When La32AsN31 in Pm-3m is calculated with r2SCAN meta-GGA, the magnetization M is 0.0 Bohr magnetons per atom.